According to PBE, rhombohedral In2AlBZrO6 (space group #160) (at the lattice parameters of Ag2AlBZrO6) has a mean distance to the closest neighbouring atom of 1.806 Å and a mean first-shell distance ⟨R⟩ for the In site of 3.094 Å.
At the PBEsol level, HfTi2TaSi4 (space group Pmmm) (at 16 GPa) shows a lattice constant a of 3.551 Å, a cell length b of 4.232 Å, a cell length c of 7.427 Å, a ρ of 8.444 g/cm3 and a mean distance to the closest neighbouring atom of 2.540 Å.